DFT results

hexagonal Mn4ZnGaC2 (P-6m2, No. 187) | PBEsol+DMFT | theoretical band gap: 0.00 eV
SbInPAs (R3m), at 2 GPa | r²SCAN+rVV10 | change in volume: -6.070 %
trigonal Mn6N (P-31m, No. 162) | SevenNet-l3i5 (machine-learned potential) (remark: without LO-TO splitting) | highest zone-center phonon frequency: 754 cm-1
C6H10INPbS2 (P-1) | vdW-DF3-opt1 (remark: doubtful) | mean electron effective mass: 1.90 m_e
monoclinic Cu2Te2Se (C2/m, No. 12) | AM05 | theoretical band gap: 0.00 eV
monoclinic La3Ru2Ge3 (C2/m, No. 12) | hybrid DFT (HSE06) | density of states within about 0.2 eV of the Fermi level: 0.386 states/eV per atom
tetragonal Fe2PtAl3 (P4/mmm, No. 123) | PET-OMat-S (machine-learned potential) | lowest optical phonon at the zone centre (negative if imaginary): 103.9 cm⁻¹
orthorhombic Y2Ni2Zn (Immm, No. 71) | DFT (LDA) | density of states within about 0.2 eV of the Fermi level: 0.662 states/eV per atom